DFT results

Task: estimate the DFT (r2SCAN) result for an O atom (bonded to 3 In; 3.62 Å from the defect) at interstitial H (charge -1; as H on metal; nearest metals In at 1.9 Å, In at 2.1 Å, Ga at 3.1 Å, Ga at 3.1 Å and Zn at 3.4 Å) in low-density a-InGaZnO4 (ρ = 5.24 g/cm³) (remark: such values missed their lab check; a learned potential made the glass; usually not the lowest form at this charge).
Answer: ¹⁷O C_Q 5.17 MHz and η (EFG) 0.58